Simulation summary

BaCo3(P2O7)2 (space group P21/c), at 300 K / r2SCAN+U / median phonon mean free path for heat conduction 34 nm / median group velocity of heat-carrying phonons 2.9 km/s / median heat-carrier lifetime 10 ps
monoclinic SrGe$_3$S$_4$ (space group Pm) / HSE06 / ion-clamped dielectric constant 9.14 / refractive index 3.02 / birefringence 0.391 / normal-incidence reflectivity from ε$_∞$ 0.253 / electronic polarizability α$_e$ 31.3 Å³ per formula unit
monoclinic BaAl$_2$As$_2$ (barium aluminum arsenide) (space group P2$_1$/c) / r2SCAN + SOC (remark: The undoped crystal's own electrons and holes change the coefficient by 10 μV/K or more up to 10¹⁸ per cm³ at 900 K, and the second set's often at heavier doping and lower temperature too. Those values hang on the gap, and on giving electrons and holes the same relaxation time. r2SCAN usually makes a gap too narrow. HSE06 gives these bands a gap of 1.51 eV) / intrinsic Seebeck coefficient at 600 K -236 μV K⁻¹ / intrinsic Seebeck coefficient at 900 K -171 μV K⁻¹
orthorhombic Cd$_2$GeAs$_4$ (space group Pnma) / r2SCAN + SOC (remark: The undoped crystal's own electrons and holes change the coefficient by 10 μV/K or more up to 10¹⁸ per cm³ at 600 K and up to 10¹⁹ at 900 K, and the second set's often at heavier doping and lower temperature too. Those values, of which some even have their sign reversed, hang on the gap, and on giving electrons and holes the same relaxation time. r2SCAN usually makes a gap too narrow. HSE06 gives these bands a gap of 0.66 eV) / 300 K intrinsic carrier concentration 3.3e+15 cm^-3 / 600 K intrinsic carrier concentration 4.9e+17 cm^-3 / 900 K intrinsic carrier concentration 4.2e+18 cm^-3
orthorhombic BaLa$_2$Ti$_3$O$_{10}$ (barium lanthanum titanium oxide) (space group Cmcm), p-type conduction / r2SCAN + SOC / 900 K Seebeck coefficient when doped to 1e+18 carriers per cubic centimeter 834 μV K⁻¹ / 900 K Seebeck coefficient when doped to 1e+19 carriers per cubic centimeter 636 μV K⁻¹ / 900 K Seebeck coefficient when doped to 1e+20 carriers per cubic centimeter 438 μV K⁻¹ / 900 K Seebeck coefficient when doped to 1e+21 carriers per cubic centimeter 242 μV K⁻¹
orthorhombic CoCr$_2$SeS$_3$ (space group Imm2), at a temperature of 300 K / r²SCAN / phonon thermal conductivity along the a axis 18 W/m-K / phonon thermal conductivity along b 18 W/m-K / κ$_L$,c 16 W/m-K
DyRh2Si2 (space group I4/mmm) / r²SCAN / Tc for a Coulomb pseudopotential of 0.10 with 4f moments neglected 0.28 K / Tc for a Coulomb pseudopotential of 0.16 with 4f moments neglected 0.00 K
Bi3(Se2O5)(SeO3)3F (space group P21) / r²SCAN / max. polar LO freq. 868 1/cm